We ran PBEsol on Sr2NiO4 in I4/mmm (spins alternating (001) planes) and found that its lattice constant a is 3.783 Å, its lattice constant c is 12.27 Å, its crystal density is 5.634 g/cm³ and its avg. NN distance rNN is 2.066 Å. We ran rSCAN on the cesium yttrium scandium selenide Cs2YScSe4 in P-3m1 (using the Cs2YScS4 cell parameters) and found that its calculated VBM–CBM gap is 1.75 eV.